With r2SCAN meta-GGA, we obtain for AlSiP in P3m1 a lowest zone-center optical phonon frequency (negative if imaginary) of 100.4 1/cm, a Tr(κL)/3 at 300 K of 92.76 W/m·K, a basal-plane (⊥ c) lattice thermal conductivity at T = 300 K of 96.91 W/m·K, a κL,c(300 K) of 84.47 W/m·K and a κl,avg (300 K, no isotope scattering) of 94.33 W/m·K.

Calculations on SrMgGa4 in P-6m2 with PET-OMAD-S (machine-learned potential) yield a lowest zone-center optical phonon frequency (negative if imaginary) of 79.29 1/cm.

Calculations on Na2PbI4 in Cmmm (biaxially strained by +1.2% in the (001) plane) with DFT (PBEsol) yield a lowest zone-center optical phonon frequency (negative if imaginary) of 30.45 1/cm, an ε∞ (isotropic average) of 4.338 and a long-wavelength index of refraction (isotropic average) of 2.083.

Calculations on SrPbSO6 in P312 with DFT (PBEsol) yield a lowest zone-center optical phonon frequency (negative if imaginary) of 65.98 1/cm, an ε∞ (isotropic average) of 4.299, a long-wavelength index of refraction (isotropic average) of 2.074 and a ne − no of -0.419.

With r2SCAN meta-GGA, we obtain for BaAg3Si in I4mm a lowest zone-center optical phonon frequency (negative if imaginary) of 26.10 1/cm.

Calculations on In3Al2Sb2As3 in R3m (+2% uniaxial strain along [1-100], other dimensions held) with r2SCAN meta-GGA yield a lowest zone-center optical phonon frequency (negative if imaginary) of 30.93 1/cm.

With PET-OMAD-S (machine-learned potential), we obtain for SnHgS2 in P-3m1 a lowest zone-center optical phonon frequency (negative if imaginary) of 15.92 1/cm.

Calculations on Cr3N2 in R-3m with HSE06 hybrid DFT yield a lowest zone-center optical phonon frequency (negative if imaginary) of 152.5 1/cm.

Calculations on rhombohedral S in R-3 with HSE06+D3 yield a lowest zone-center optical phonon frequency (negative if imaginary) of 65.85 1/cm.

With DFT (PBEsol), we obtain for Ag2CdSiSSe3 in Cm a lowest zone-center optical phonon frequency (negative if imaginary) of 28.68 1/cm.

Calculations on Ga2Te3 in R-3m (in the unit cell of In2Te3) with DFT-LDA yield a lowest zone-center optical phonon frequency (negative if imaginary) of -70.69 1/cm.

With PET-OMat-S+D3(BJ) (machine-learned potential), we obtain for ZrSiC2 in P3m1 (P = 2.5 GPa) a lowest zone-center optical phonon frequency (negative if imaginary) of 147.4 1/cm.

Calculations on Mg2HgZnS4 in P3m1 (P = 2 GPa) with DFT (PBEsol) yield a lowest zone-center optical phonon frequency (negative if imaginary) of 25.82 1/cm.

Calculations on Zn2AlBiO6 in R3 (biaxially strained by -3% in the (11-20) plane) with r2SCAN meta-GGA yield a lowest zone-center optical phonon frequency (negative if imaginary) of 132.1 1/cm, an ε∞ (isotropic average) of 4.919 and a long-wavelength index of refraction (isotropic average) of 2.218.

With HSEsol, we obtain for WPt3Zn2 in P4/mmm a lowest zone-center optical phonon frequency (negative if imaginary) of 53.84 1/cm.

Calculations on Mg2ZnCdS4 in I-4 with DFT (PBEsol) yield a lowest zone-center optical phonon frequency (negative if imaginary) of 77.90 1/cm, an ε∞ (isotropic average) of 5.037, a long-wavelength index of refraction (isotropic average) of 2.244 and a ne − no of 0.013.

Calculations on Co2HfSi2 in I4/mmm with HSE12s yield a lowest zone-center optical phonon frequency (negative if imaginary) of 141.9 1/cm.

Calculations on MgPt2Ga in P4/mmm with HSE06 hybrid DFT yield a lowest zone-center optical phonon frequency (negative if imaginary) of 83.79 1/cm.

With PET-OMAD-S (machine-learned potential), we obtain for ZnAg5 in P4/mmm a lowest zone-center optical phonon frequency (negative if imaginary) of 60.70 1/cm.

With MACE-MPA-0 (machine-learned potential), we obtain for Ba3SiO in Imma a lowest zone-center optical phonon frequency (negative if imaginary) of -35.64 1/cm.

With MACE-MPA-0 (machine-learned potential), we obtain for NbRuPd in P6_3/mmc a lowest zone-center optical phonon frequency (negative if imaginary) of 79.80 1/cm.

With PET-OMat-S (machine-learned potential), we obtain for CdCN2 in I-42d a lowest zone-center optical phonon frequency (negative if imaginary) of 12.17 1/cm.

With optB86b-vdW, we obtain for HfPd3 in Pm-3m a lowest zone-center optical phonon frequency (negative if imaginary) of 111.4 1/cm.

With r2SCAN meta-GGA, we obtain for Au3Cu in Pm-3m (+2% biaxial strain in (110), no Poisson relaxation) a lowest zone-center optical phonon frequency (negative if imaginary) of 66.35 1/cm.